Computed values

We ran r²SCAN molecular dynamics on the recoil ejection of SiF from the surface of H/Si(111) (initially one H atop each surface Si) with 7.8 × 10¹⁴ cm⁻² of the H replaced by F (kick along the outward normal to the group SiF as a whole, which has 3 Si-Si bonds to the surface and whose Si lies 1.61 Å below the highest atom, 1.15 nm² cell at 0 K, one trajectory after a recoil of 7.607 eV) and found that its backward pull on the SiF unit 9.45 fs into the trajectory is 3.39 eV/Å, its backward pull on the SiF unit 20.08 fs into the trajectory is 4.55 eV/Å, its backward pull on the SiF unit 33.8 fs into the trajectory is 2.23 eV/Å, its backward pull on the SiF unit 50.38 fs into the trajectory is 0.81 eV/Å, its backward pull on the SiF unit 68.99 fs into the trajectory is 0.93 eV/Å and its backward pull on the SiF unit 91.88 fs into the trajectory is 0.46 eV/Å.